Simulation summary

α-cristobalite SiO2(101) with 4.9 single silanols per nm², band of the Si-O stretch of OH bonded to Si (mixed with the bend of OH bonded to Si; motion of the slab's own bonds; the higher in wavenumber of 2 such; one mode per cell) at the reacting site after the step O-Hf(C5H5)(NMe2)2* → O-HfH(C5H5)(NMe2)* + MeN=CH2 (earlier: HfCp(NMe2)3 binds at O-H and loses NMe2 as HNMe2), 1.6 nm² cell
functional: r²SCAN+rVV10
remark: not checked against measurements; the product may have lower forms
infrared intensity (per cell, field normal to the surface): 5.7 km/mol

β-Si3N4(0001) with 6.0 NH2 and 6.0 NH per nm², band of the wag of NH2 bonded to Hf and Si (mixed with the rock of NH2 bonded to Si; twist of NH2 bonded to Hf and Si; the higher in wavenumber of 2 such; one mode per cell) at the reacting site after the step N-HfCl(NH2)2* + NH3 → N-Hf(NH2)3* + HCl (earlier: HfCl4 binds at N-H and loses Cl as HCl, then NH3 replaces the grafted group's Cl with NH2, releasing HCl (twice)), 1.5 nm² cell
functional: GGA-PBEsol
remark: not checked against measurements; the product may have lower forms
infrared intensity (per cell, field normal to the surface): 30 km/mol